Simulation summary

Crystal, Symmetry, System, Functional, Closest N-Ti contact [Å], Closest N-Ru contact [Å], Distance from N to the nearest ideal Ti lattice site [Å], N jump distance [Å]
cubic RuTi, Pm-3m, "N_i migration, N surrounded by 2 Ti and 4 Ru at the rate-determining saddle point for three-dimensional diffusion", DFT-r2SCAN, 1.86, 2.05, 1.56, 1.53